Simulation summary

Ba3BiO5 (barium bismuth oxide) (P21) / HSE06 hybrid DFT / theoretical bandgap 1.30 eV
Al7Be2O18RbV2 (R-3m) / r2SCAN meta-GGA / theoretical bandgap 3.51 eV
Dy15H4O15F11 (Cm) / HSE06 hybrid DFT (remark: 4f levels left out) / theoretical bandgap 5.60 eV
As3Fe3O11 (P1) / r2SCAN+U / theoretical bandgap 2.18 eV
ScHf4Ti4N11 (P-1) / r2SCAN meta-GGA / theoretical bandgap 0.00 eV
CsAgThTe3 (Cmcm) / r2SCAN+rVV10 / theoretical bandgap 1.60 eV
Ga3Na3O12Te2 (P2) / HSE06 hybrid DFT / theoretical bandgap 4.32 eV
Ag3Cs6SbTa2Te12 (Fddd) / r2SCANh / theoretical bandgap 1.05 eV